At the rev-vdW-DF2 level, the reaction SiH3OC(CH3)(CHC(CH3)(O))* → SiH2OC(CH3)(CHC(CH3)(O))* + H* on Rh(211) (remark: this method missed its lab check; it probably has a faster way to split; the saddle is mainly another motion than the bond's breaking) shows a transition-state energy relative to the gas-phase reactant of -2.27 eV.
At the DFT-r2SCAN level, a free-standing 0.72 nm thick (110) film of Al3Sc [Pm-3m] (5 atomic layers, both faces Al-terminated, with 4.2 H atoms/nm² adsorbed in an ordered layer on the top face, 300 K, current along [001]) (remark: not checked against measurements) shows a ballistic conductance per unit width at E − E$_F$ = -0.2 eV of 5.79 G₀/nm, a ballistic conductance per unit width at E − E$_F$ = -0.1 eV of 6.38 G₀/nm, a ballistic conductance per unit width at E − E$_F$ = +0.1 eV of 6.34 G₀/nm and a ballistic conductance per unit width at E − E$_F$ = +0.2 eV of 5.90 G₀/nm.